Calculated properties

formula, space group, case, functional, remark, result
diamond cubic silicon, -, "complex formed by Pt on a lattice site and Sn on a lattice site, lowest formation energy configuration for each q", DD-r2SCAN, -, "relaxation volume ΔV_rel of the +1 charge state, Fermi energy at the valence band edge 10.4 Å^3; defect relaxation volume in charge state +1 at EF = E_CBM 7.6 Å^3; minimum dE_f/dε over defect orientations for biaxial tensile strain in the (001) plane, q = +1, EF at the VBM -123 meV/%; biaxial strain coefficient of the defect formation energy ((001) plane, tensile positive), highest value over all orientations, charge state +1, Fermi energy at the valence-band edge -60 meV/%; minimum ∂E_form/∂ε over orientations, uniaxial tension along [110] with lateral relaxation, charge state +1, Fermi level at Ev -108 meV/%; max ∂E_form/∂ε for [110] uniaxial stress, tension positive, maximum taken over orientations, charge state q = +1, εF = VBM -8 meV/%"
monoclinic ZrO2, P21/c, "Y on Zr's site next to Y on Zr's site, in its lowest form at each charge", HSE06, not checked against measurements, "defect relaxation volume for q = 0 12.0 Å^3; strain derivative of the formation energy in charge state 0 under tensile biaxial strain in the (001) plane -267 meV/%; formation energy change per unit tensile strain under [100] uniaxial stress, defect charge 0 -118 meV/%"
4H-silicon carbide, P6₃mc, "complex formed by a Be-on-Si substitution and a vanadium-on-Si substitution, lowest formation energy configuration for each q", HSE06, not checked against measurements, "defect relaxation volume for q = 0 1.3 Å^3; strain derivative of the formation energy in charge state 0 under tensile biaxial strain in the (001) plane -60 meV/%; lowest slope of formation energy vs. tensile strain among defect orientations, uniaxial stress along [100], charge 0 -35 meV/%; strain sensitivity of the defect formation energy under [100] uniaxial tensile stress, signed maximum over orientations (q = 0) -13 meV/%"
Ru2Al3, I4/mmm, "S migration by the interstitial mechanism, at the highest saddle for diffusion in three dimensions, S next to 2 Al and 3 Ru", r2SCAN, "rough, from a coarse k-mesh", relaxation volume 24.0 Å^3
HfO2, Pca21, "Al on Hf's site next to Ti on Hf's site, in its lowest form at each charge", HSE06, the pair may not be bound; not checked against measurements, "relaxation volume ΔV_rel of the -3 charge state, Fermi energy at the valence band edge 3.5 Å^3; defect relaxation volume in charge state -3 at EF = E_CBM -0.7 Å^3"
cubic diamond (carbon), -, "Hf on a lattice site, lowest formation energy configuration for each q", r2SCAN, -, "defect relaxation volume for q = 0 16.0 Å^3; strain derivative of the formation energy in charge state 0 under tensile biaxial strain in the (001) plane -805 meV/%; lowest slope of formation energy vs. tensile strain among defect orientations, uniaxial stress along [110], charge 0 -518 meV/%; strain sensitivity of the defect formation energy under [110] uniaxial tensile stress, signed maximum over orientations (q = 0) -276 meV/%"
hexagonal germania, -, "complex formed by a N-on-O substitution and a H interstitial defect, lowest formation energy configuration for each q", HSE06, not checked against measurements, "defect relaxation volume for q = 0 4.5 Å^3; strain derivative of the formation energy in charge state 0 under tensile biaxial strain in the (001) plane -16 meV/%; lowest slope of formation energy vs. tensile strain among defect orientations, uniaxial stress along [100], charge 0 -23 meV/%; strain sensitivity of the defect formation energy under [100] uniaxial tensile stress, signed maximum over orientations (q = 0) 3 meV/%"
HZO (HfZrO₄), Pc, "complex formed by a Sc-on-Hf substitution and a W-on-Hf substitution, ordered alloy, ground-state structure in each charge state", HSE06, not checked against measurements, "relaxation volume ΔV_rel of the +1 charge state, Fermi energy at the valence band edge -3.8 Å^3; defect relaxation volume in charge state +1 at EF = E_CBM -2.0 Å^3; strain derivative of the defect formation energy, dE_f/dε, for biaxial tension in the (001) plane, q = +1, EF at the VBM 59 meV/%; dE_f/dε (uniaxial stress ∥ [100], tensile ε > 0, q = +1, EF = E_VBM) -19 meV/%"
dititanium nitride (Ti₂N), P4₂/mnm, "interstitial P diffusion, stable site: P on an N site with the N kicked out, topmost saddle for [001] hopping, P surrounded by 6 Ti and 2 N", r2SCAN, "rough, from a coarse k-mesh", relaxation volume 12.3 Å^3
MgO, Fm-3m, "Ga on Mg's site next to Na on Mg's site, in its lowest form at each charge", r2SCAN, not checked against measurements, "defect relaxation volume for q = 0 3.3 Å^3; lowest (most negative or least positive) strain derivative of the formation energy among defect orientations, (001) biaxial tension, q = 0 -50 meV/%; maximum dE_f/dε over defect orientations for biaxial tensile strain in the (001) plane, charge state 0 -41 meV/%; lowest slope of formation energy vs. tensile strain among defect orientations, uniaxial stress along [110], charge 0 -26 meV/%; strain sensitivity of the defect formation energy under [110] uniaxial tensile stress, signed maximum over orientations (q = 0) -13 meV/%"
β-Ga2O3, C2/m, "Mg on Ga's site next to Zn on Ga's site, in its lowest form at each charge", HSE06, the spin is unsure; not checked against measurements, defect relaxation volume for q = 0 8.4 Å^3
Ni2Al3, P-3m1, "interstitial I, another low site, I takes a site of Al and pushes that atom out, I next to 5 Ni and 6 Al, host Al displaced off the lattice sites, 0.28 Å from the nearest ideal Al site", r2SCAN, "rough, from a coarse k-mesh", relaxation volume 19.5 Å^3
rhombohedral LAO, -, "complex formed by a Ca-on-La substitution and a N-on-O substitution, lowest formation energy configuration for each q", r2SCAN, "rough, as the host's stress is far from linear; not checked against measurements", "relaxation volume ΔV_rel of the +2 charge state, Fermi energy at the valence band edge 6.4 Å^3; defect relaxation volume in charge state +2 at EF = E_CBM 4.5 Å^3; strain derivative of the defect formation energy, dE_f/dε, for biaxial tension in the (001) plane, q = +2, EF at the VBM -166 meV/%; minimum ∂E_form/∂ε over orientations, uniaxial tension along [100] with lateral relaxation, charge state +2, Fermi level at Ev -145 meV/%; max ∂E_form/∂ε for [100] uniaxial stress, tension positive, maximum taken over orientations, charge state q = +2, εF = VBM 65 meV/%"
zinc-blende ZnTe, -, "complex formed by a Cl-on-Te substitution and a H interstitial defect, lowest formation energy configuration for each q", r2SCAN, the pair may not be bound; not checked against measurements, "relaxation volume ΔV_rel of the +2 charge state, Fermi energy at the valence band edge 26.6 Å^3; defect relaxation volume in charge state +2 at EF = E_CBM 59.0 Å^3; minimum dE_f/dε over defect orientations for biaxial tensile strain in the (001) plane, q = +2, EF at the VBM -76 meV/%; biaxial strain coefficient of the defect formation energy ((001) plane, tensile positive), highest value over all orientations, charge state +2, Fermi energy at the valence-band edge -74 meV/%; minimum ∂E_form/∂ε over orientations, uniaxial tension along [110] with lateral relaxation, charge state +2, Fermi level at Ev -45 meV/%; max ∂E_form/∂ε for [110] uniaxial stress, tension positive, maximum taken over orientations, charge state q = +2, εF = VBM -31 meV/%"
wurtzite aluminum nitride, P6₃mc, "complex formed by a C-on-N substitution and a S-on-N substitution, lowest formation energy configuration for each q", HSE06, not checked against measurements, "defect relaxation volume for q = 0 15.9 Å^3; strain derivative of the formation energy in charge state 0 under tensile biaxial strain in the (001) plane -336 meV/%; formation energy change per unit tensile strain under [100] uniaxial stress, defect charge 0 -119 meV/%"
3C-gallium phosphide, -, "vanadium-on-Ga substitution, lowest formation energy configuration for each q", r2SCAN, not checked against measurements, "relaxation volume ΔV_rel of the -1 charge state, Fermi energy at the valence band edge 2.7 Å^3; defect relaxation volume in charge state -1 at EF = E_CBM 5.8 Å^3; strain derivative of the defect formation energy, dE_f/dε, for biaxial tension in the (001) plane, q = -1, EF at the VBM -17 meV/%; minimum ∂E_form/∂ε over orientations, uniaxial tension along [110] with lateral relaxation, charge state -1, Fermi level at Ev -21 meV/%; max ∂E_form/∂ε for [110] uniaxial stress, tension positive, maximum taken over orientations, charge state q = -1, εF = VBM 4 meV/%"
diamond-cubic germanium, -, "complex formed by Bi on a lattice site and a H interstitial defect, lowest formation energy configuration for each q", DD-r2SCAN, -, "defect relaxation volume for q = 0 19.5 Å^3; strain derivative of the formation energy in charge state 0 under tensile biaxial strain in the (001) plane -117 meV/%; lowest slope of formation energy vs. tensile strain among defect orientations, uniaxial stress along [110], charge 0 -67 meV/%; strain sensitivity of the defect formation energy under [110] uniaxial tensile stress, signed maximum over orientations (q = 0) -47 meV/%"
hexagonal lanthana, P3̄m1, "complex formed by a Hf-on-La substitution and a Hf-on-La substitution, lowest formation energy configuration for each q", HSE06, depends on the cell's size; energies and stresses disagree on it; not checked against measurements, "relaxation volume ΔV_rel of the -2 charge state, Fermi energy at the valence band edge 3.4 Å^3; defect relaxation volume in charge state -2 at EF = E_CBM 1.8 Å^3"
zirconium diboride (ZrB₂), P6/mmm, "interstitial Cl diffusion, highest-energy TS for 3D migration, Cl neighbors: 2 B", r2SCAN, "rough, from a coarse k-mesh", relaxation volume 24.1 Å^3
zinc-blende ZnSe, F-43m, "Pb on Zn's site, in its lowest form at each charge", DD-r2SCAN, not checked against measurements, "defect relaxation volume for q = 0 26.4 Å^3; strain derivative of the formation energy in charge state 0 under tensile biaxial strain in the (001) plane -91 meV/%; formation energy change per unit tensile strain under [110] uniaxial stress, defect charge 0 -46 meV/%"
corundum (aluminum oxide), -, "complex formed by a C-on-Al substitution and a Ca-on-Al substitution, lowest formation energy configuration for each q", DD-r2SCAN, not checked against measurements, "defect relaxation volume for q = 0 12.9 Å^3; strain derivative of the formation energy in charge state 0 under tensile biaxial strain in the (001) plane -337 meV/%; lowest slope of formation energy vs. tensile strain among defect orientations, uniaxial stress along [100], charge 0 -163 meV/%; strain sensitivity of the defect formation energy under [100] uniaxial tensile stress, signed maximum over orientations (q = 0) -77 meV/%"
V2N, P-31m, "C trapped at a vacancy of N, the lowest of the inequivalent N sites, C next to 6 V", r2SCAN, "rough, from a coarse k-mesh", relaxation volume 1.0 Å^3
disilicon dinitride oxide (Si₂N₂O), Cmc2₁, "complex formed by a B-on-Si substitution and a N vacancy defect, lowest formation energy configuration for each q", HSE06, the pair may not be bound; not checked against measurements, "relaxation volume ΔV_rel of the -2 charge state, Fermi energy at the valence band edge 3.7 Å^3; defect relaxation volume in charge state -2 at EF = E_CBM -14.9 Å^3; strain derivative of the defect formation energy, dE_f/dε, for biaxial tension in the (001) plane, q = -2, EF at the VBM -14 meV/%; dE_f/dε (uniaxial stress ∥ [100], tensile ε > 0, q = -2, EF = E_VBM) -57 meV/%"
wurtzite ZnO, P63mc, "Tc on Zn's site, in its lowest form at each charge", HSE06, not checked against measurements, "relaxation volume ΔV_rel of the +1 charge state, Fermi energy at the valence band edge 10.3 Å^3; defect relaxation volume in charge state +1 at EF = E_CBM 12.9 Å^3; strain derivative of the defect formation energy, dE_f/dε, for biaxial tension in the (001) plane, q = +1, EF at the VBM -201 meV/%; minimum ∂E_form/∂ε over orientations, uniaxial tension along [100] with lateral relaxation, charge state +1, Fermi level at Ev -80 meV/%; max ∂E_form/∂ε for [100] uniaxial stress, tension positive, maximum taken over orientations, charge state q = +1, εF = VBM -45 meV/%"
zinc-blende ZnS, F4̄3m, "Pd interstitial defect, at the lowest point of the migration energy curve", HSE06, not checked against measurements, defect relaxation volume for q = 0 10.4 Å^3
cobalt monosilicide (CoSi), P2₁3, "N bound to the Si vacancy, nearest neighbors of N: 3 Co", r2SCAN, "rough, from a coarse k-mesh", relaxation volume 0.9 Å^3
rutile tin dioxide, P4₂/mnm, "complex formed by a Ga-on-Sn substitution and a Ta-on-Sn substitution, lowest formation energy configuration for each q", HSE06, not checked against measurements, "relaxation volume ΔV_rel of the +1 charge state, Fermi energy at the valence band edge -5.2 Å^3; defect relaxation volume in charge state +1 at EF = E_CBM 3.6 Å^3"
CuAu-I ordered InGaAs₂, P4̄m2, "complex formed by a Sn-on-In substitution and an In vacancy defect, ordered alloy, ground-state structure in each charge state", DD-r2SCAN, the spin is unsure; not checked against measurements, "defect relaxation volume for q = 0 -21.6 Å^3; strain derivative of the formation energy in charge state 0 under tensile biaxial strain in the (001) plane 158 meV/%; lower limit over orientations of the formation energy vs. tensile strain slope, [100] uniaxial stress in the tetragonal setting, charge 0 56 meV/%; maximum strain derivative of the defect formation energy over orientations, uniaxial tension along [100] of the tetragonal cell, charge state 0 99 meV/%"
rhenium (Re), P6₃/mmc, "interstitial C diffusion, highest-energy TS for 3D migration, C neighbors: 4 Re", r2SCAN, "rough, from a coarse k-mesh", relaxation volume 10.1 Å^3
rhodium aluminide (RhAl), Pm3̄m, "He bound to the Rh vacancy, 8 Al and 6 Rh around the helium atom", r2SCAN, "rough, from a coarse k-mesh", relaxation volume -1.1 Å^3
vanadium disilicide (VSi₂), P6₂22, "interstitial O diffusion, O surrounded by 2 Si and 1 V at the rate-determining saddle point for three-dimensional diffusion", r2SCAN, "rough, from a coarse k-mesh", relaxation volume 12.6 Å^3
zirconium silicate (ZrSiO₄), I4₁/amd, "Cl interstitial defect, at the lowest point of the migration energy curve", r2SCAN, a rival form or path lies close; not checked against measurements, "relaxation volume ΔV_rel of the +1 charge state, Fermi energy at the valence band edge 11.8 Å^3; defect relaxation volume in charge state +1 at EF = E_CBM 16.2 Å^3"